* SrNpHfO6 (space group #163): r2SCAN+U saturation magnetization 0.083 T